Computed values

amorphous InGaZnO4 cooled from the melt at 3 K/ps, O atom (bonded to 3 In; 3.98 Å from the defect) at interstitial H (charge +1; as a hydroxyl; nearest metals Ga at 2.3 Å, Ga at 2.7 Å, In at 2.8 Å, Zn at 2.9 Å and In at 3.0 Å)
functional: r2SCAN meta-GGA
remark: not checked against measurements; a learned potential made the glass; includes a lasting rearrangement of the glass; without the cell's charged background, about 0.2 eV higher per unit of positive charge; with the core hole its sign may differ
initial-state oxygen 1s core-electron binding energy minus its mean value in the film without defects: -0.23 eV
initial-state O 1s core-level shift (CLS) from the same atom's binding energy in the pristine structure: 0.33 eV

an adlayer of atomic H on N-terminated ε-TaN(10-11), 1.12 nm² cell
functional: optB88-vdW//rev-vdW-DF2
remark: not checked against measurements
average formation energy per adsorbate with respect to H2 gas, 0.9 adsorbates/nm²: -0.95 eV
average formation energy per adsorbate with respect to H2 gas, 3.6 adsorbates/nm²: -0.95 eV
average formation energy per adsorbate with respect to H2 gas, 7.1 adsorbates/nm²: -0.85 eV
average formation energy per adsorbate with respect to H2 gas, 14.3 adsorbates/nm²: -0.62 eV
average formation energy per adsorbate with respect to H2 gas, 17.9 adsorbates/nm²: -0.57 eV
average formation energy per adsorbate with respect to H2 gas, 21.4 adsorbates/nm²: -0.40 eV